DFT-LDA predicts that Al₄CaZn (#216) (in the unit cell of CaMgAl₄) has a DOS near EF (about ±0.2 eV) of 0.473 states/eV per atom.
DFT-LDA predicts that AuHfMoZr (#216) has a DOS near EF (about ±0.2 eV) of 0.750 states/eV per atom and an average Fermi velocity of 4.386 10⁵ m/s.
DFT-LDA predicts that Pt6InGe (P4/mmm) has a DOS near EF (about ±0.2 eV) of 0.538 states/eV per atom.
DFT-LDA gives AlCd₄InSi₂Sr₂ (#5) (external pressure of 1 GPa) a DOS near EF (about ±0.2 eV) of 0.231 states/eV per atom.